First-principles data

With HISS, we obtain for a Ga dangling-bond centre with two As and one O neighbours near the interface of Al2O3 and cation-terminated In0.5Ga0.5As(001) (0.5 Å into the In0.5Ga0.5As from interface 2, the lower cation-terminated (001) face of In0.5Ga0.5As against Al2O3, total charge -1, reaction: Ga-H → bare Ga + H in a nearby bond) (remark: one path at one site in one model; the bonds that change differ from those named; not checked against measurements) an energy of the initial state relative to the neutral passivated site alone and an electron at the conduction edge of In0.5Ga0.5As of 0.76 eV, an energy of the transition state relative to the neutral passivated site alone and an electron at the conduction edge of In0.5Ga0.5As of 2.29 eV and an energy of the final state relative to the neutral passivated site alone and an electron at the conduction edge of In0.5Ga0.5As of 1.8 eV.